{"formula": "LaLuNSeF", "sg": "C2/m", "xc": "r2SCAN+SOC", "remark": "doubtful: the cell and its end members may not have kept one structure", "mixing energy relative to La2NSeF and Lu2NSeF in the C2/m structure [meV per atom]": 70.13}